{"formula": "Cs3Li3As2", "sg": "R-3m", "xc": "DFT-r2SCAN", "unit cell dimension a [angstrom]": 6.537, "unit-cell parameter c [angstrom]": 22.15, "D_calc [g/cm³]": 3.461, "mean nearest-neighbor separation [angstrom]": 2.956}
{"formula": "Co3 Fe7", "sg": "#156", "xc": "DFT-r2SCAN", "mean density of states in a window of roughly ±0.2 eV centred on E_F [states/eV per atom]": 0.985, "spin polarization P close to the Fermi level [%]": -73.85, "maximum site-projected spin moment [μB]": 2.749}
{"formula": "α-CO", "sg": "P213", "experiment": "C11 = 2.41 GPa (α, 61 K, ultrasonic), C12 = 1.44 GPa (α, 61 K, ultrasonic)", "xc": "optPBE-vdW", "second-order elastic constant C11 [GPa]": 4.94, "second-order elastic constant C12 [GPa]": 4.73, "second-order elastic constant C44 [GPa]": 3.06}
{"formula": "Ta", "sg": "Pm-3n", "xc": "DFT-r2SCAN", "mean density of states in a window of roughly ±0.2 eV centred on E_F [states/eV per atom]": 0.770}
{"formula": "Ag1 Br3", "sg": "#166", "xc": "DFT-r2SCAN", "unit cell dimension a [angstrom]": 4.231, "unit-cell parameter c [angstrom]": 24.24, "D_calc [g/cm³]": 4.607, "mean nearest-neighbor separation [angstrom]": 2.641}
{"formula": "Co4 Si3 Zn1", "sg": "#146", "case": "(0001) in-plane biaxial strain of -2.4%", "xc": "DFT-r2SCAN", "unit cell dimension a [angstrom]": 6.080, "unit-cell parameter c [angstrom]": 7.986, "D_calc [g/cm³]": 7.510, "mean nearest-neighbor separation [angstrom]": 2.254, "shortest center-to-vertex distance in the Zn coordination polyhedron [angstrom]": 2.390, "distance from Zn to its farthest first-shell neighbor [angstrom]": 2.708}
{"formula": "Na1 Rh1 S2", "sg": "#166", "xc": "DFT (LDA)", "CBM effective mass [mₑ]": 0.33}
{"formula": "In4Al3As4P3", "sg": "R3m", "case": "at 6 GPa", "xc": "DFT-HSE06", "computed band-gap energy [eV]": 1.3}
{"formula": "Cr2 O5 Sr2", "sg": "#47", "xc": "DFT-HSE06", "net magnetic moment μ [μ_B/atom]": 0.7}
{"formula": "4Ha-TaSe2", "case": "shear strain of +5.4% between the [1-100] and [0001] directions", "xc": "DFT (LDA)", "mean density of states in a window of roughly ±0.4 eV centred on E_F [states/eV per atom]": 0.691}
{"formula": "Al1 Co2 Si1", "sg": "#225", "case": "collinear AFM, moments changing sign from one (001) plane to the next", "xc": "OFR2", "mean density of states in a window of roughly ±0.4 eV centred on E_F [states/eV per atom]": 0.533, "maximum site-projected spin moment [μB]": 0.579, "energy relative to the ferromagnetically initialized state [meV per Co atom]": 51.50}
{"formula": "Cu1 F6 Y1", "sg": "#166", "xc": "DFT-r2SCAN", "atomic volume [Å³ per atom]": 11}